Simulation summary

crystal  space group  method  B0 [GPa]
KAgTe  P6₃/mmc  r2SCAN+rVV10  29
SmPtSi  I41md  r2SCAN  128
cubic potassium fluorosilicate  -  r2SCAN+rVV10  29
potassium hexafluoronickelate  Fm3̄m  r2SCAN+rVV10  29